Computed values

With DD-PBE0 on HSE06 geometries, we obtain for a La-for-Hf substitution next to a Nb-for-Hf substitution in baddeleyite-type hafnium oxide (charge +1, spin 1/2, about C1 symmetry, nucleus: Hf with 7 O at 2.02 to 2.50 Å, 2.5 Å from the atom with the most spin) (remark: the isotropic part lacks core polarization) an isotropic component of the ¹⁷⁷Hf hyperfine tensor of -20.8 MHz and a dipolar ¹⁷⁷Hf hyperfine coupling constant T (A∥ = a_iso + 2T) of -0.91 MHz.
Calculations on a F-for-O substitution next to a Ga-for-Hf substitution in ordered Hf0.5Zr0.5O2 [Pc] (polar orthorhombic phase, Hf and Zr in alternate (001) planes, charge +1, spin 1/2, on the O site with 2 Hf and 1 Zr at a mean 2.11 Å, about C1 symmetry, nucleus: Hf with 7 O at 2.01 to 2.40 Å, 2.4 Å from the atom with the most spin) with PBEsol on HSE06 geometries (remark: a lower, rearranged state exists; the isotropic part lacks core polarization) yield an isotropic component of the ¹⁷⁷Hf hyperfine tensor of -10.2 MHz and a dipolar ¹⁷⁷Hf hyperfine coupling constant T (A∥ = a_iso + 2T) of -0.48 MHz.
Calculations on N on O's site next to P on Si's site in HfSiO4 [I41/amd] (charge +1, spin 1/2, about Cs symmetry, nucleus: Hf with 7 O at 2.07 to 2.29 Å and 1 N at 2.24 Å, 2.24 Å from the atom with the most spin) with HSE06 hybrid DFT (remark: the isotropic part lacks core polarization) yield an isotropic component of the ¹⁷⁷Hf hyperfine tensor of -18.6 MHz and a dipolar ¹⁷⁷Hf hyperfine coupling constant T (A∥ = a_iso + 2T) of -1.13 MHz.
With HSE06 hybrid DFT, we obtain for Hf on Y's site next to interstitial H in cubic Y2O3 [Ia-3] (charge -1, spin 1/2, on the Y site with 6 O at a mean 2.28 Å, about C1 symmetry, nucleus: Hf with 6 O at 2.06 to 2.14 Å, part of the defect, 3.52 Å from the atom with the most spin) (remark: hardly checked against measurements for such a metal; the isotropic part lacks core polarization) an isotropic component of the ¹⁷⁷Hf hyperfine tensor of 13.4 MHz and a dipolar ¹⁷⁷Hf hyperfine coupling constant T (A∥ = a_iso + 2T) of 0.21 MHz.
With HSE06 hybrid DFT, we obtain for substitutional Hf in carbon [Fd-3m] (charge +1, spin 1/2, about Cs symmetry, nucleus: Hf with 12 C at 1.89 to 2.66 Å, part of the defect, 1.89 Å from the atom with the most spin) (remark: hardly checked against measurements for such a metal; the orbital term is left out, and may be large; the isotropic part lacks core polarization) an isotropic component of the ¹⁷⁷Hf hyperfine tensor of -46.5 MHz and a dipolar ¹⁷⁷Hf hyperfine coupling constant T (A∥ = a_iso + 2T) of 32.3 MHz.